HfCp2Me2 adsorbed on TiN(111), with a full layer of O in the places of the next N (intact molecule, surface coverage 1.08 nm^-2) was studied in r²SCAN+rVV10 (remark: an idealized termination; a bond of the surface opens), where its shortest bond from adsorbate C to surface Ti equals 2.21 Å, its largest change in Hf-C bond length on adsorption equals 0.165 Å and its largest change in C-H bond length on adsorption equals -0.010 Å.